DFT results

DFT-HSE06 gives a nearest-neighbor F_O–H_i pair in cubic scandium sesquioxide a pair binding energy for F_O⁺¹ + H_i⁺¹ ⇌ (F_O-H_i)⁺² (> 0 is attractive) of -0.17 eV, a pair binding energy for F_O⁺¹ + H_i⁻¹ ⇌ (F_O-H_i)⁰ (> 0 is attractive) of 0.43 eV, a pair binding energy for F_O⁰ + H_i⁻¹ ⇌ (F_O-H_i)⁻¹ (> 0 is attractive) of 0.18 eV and a pair binding energy for F_O⁻¹ + H_i⁻¹ ⇌ (F_O-H_i)⁻² (> 0 is attractive) of -0.04 eV. DFT-HSE06 predicts that the (100) face of BaZnAsF (P4/nmm) (outermost layer BaZnAsF, subsurface BaZnAsF, from the bulk band edges) has an electron affinity (EA) of 2.7 eV.